Calculated properties

DFT (r2SCAN) gives Mg6Ag3Cd (space group P21/m) a density of 5.02 g/cm³, an energy above competing phases of 11 meV/atom, a cohesive energy of 2.15 eV/atom and a states at Fermi level of 0.27 per eV per atom.